Computed values

[r2SCAN] Ru2FeAl (Fm-3m), +1.6% biaxial strain in the (110) plane (remark: not the ground state): volume = 13 Å³/atom
[TASK] Ga₅Al₃N₇As (#156): density of states within about 0.4 eV of the Fermi level = 0.069 states/eV per atom